Al3InGa2As6 [P1] by PBEsol → formation energy -0.35 eV/atom
Ru2GeSi [P21] by PBEsol → formation energy -0.50 eV/atom
B1 cesium fluoride by RPBE (remark: doubtful: it includes the strain energy of another functional's geometry) → formation energy -2.51 eV/atom [lab value: formation enthalpy = -530.8 kJ/mol (B1, 298 K)]
HfMoP2 [Imm2] by PBE → formation energy -0.93 eV/atom
Ru3Ga4 [C2/m] by MACE-MPA-0 (machine-learned potential) → formation energy -0.06 eV/atom
ZrSnS4 [P2/m], sheet, 1 layer by PBE+D3(BJ) → formation energy -0.97 eV/atom
LaTaO4 [Cmc21] by revPBE (remark: doubtful: it includes the strain energy of another functional's geometry) → formation energy -3.08 eV/atom
TiGeSi [Imm2] by r2SCAN (remark: doubtful: it includes the strain energy of another functional's geometry) → formation energy -0.25 eV/atom
ZrTiSe2S2 [Cmmm] by MACE-MPA-0 (machine-learned potential) → formation energy -1.16 eV/atom
CdHg2Zn3Se6 [Cm] by PBE → formation energy -0.51 eV/atom
GaAlN2 [P3m1] by LDA (remark: doubtful: it includes the strain energy of another functional's geometry) → formation energy -1.28 eV/atom
WMoN2 [P63/mmc] by LDA → formation energy -0.71 eV/atom
ScY2AlO6 [P-6m2] by r2SCAN → formation energy -3.69 eV/atom
yttria [R-3c] by r2SCAN (remark: doubtful: it includes the strain energy of another functional's geometry) → formation energy -3.89 eV/atom [lab value: Y2O3 (C): formation enthalpy = -1905.3 kJ/mol, or -3.9494 eV/atom (298 K)]
Ti2WSi5Ge [C2] by PBEsol → formation energy -0.56 eV/atom
NaLaSn2O6 [I-42m] by SevenNet-0 (machine-learned potential) → formation energy -2.12 eV/atom
GeSb2Se2Te2 [R3m] by rev-vdW-DF2 → formation energy -0.17 eV/atom
alpha-silver difluoride [Pbca], 2D slab, 1-layer by LDA → formation energy -1.07 eV/atom
CaLa5 [C2/m] by BLYP (remark: doubtful: it includes the strain energy of another functional's geometry) → formation energy 0.02 eV/atom
BaCaAl4Ga4 [Cmmm] by rSCAN (remark: doubtful: it includes the strain energy of another functional's geometry) → formation energy -0.39 eV/atom
double perovskite MgLa2TiO6 by SevenNet-0 (machine-learned potential) → formation energy -3.31 eV/atom
Mo3W3CoIr [R3] by SCAN (remark: doubtful: it includes the strain energy of another functional's geometry) → formation energy 0.03 eV/atom
Ni2GeSi [Pmn21] by PET-OMat-S (machine-learned potential) → formation energy -0.38 eV/atom
CsRb3Li2In2Cl12 [R3m] by vdW-DF → formation energy -1.99 eV/atom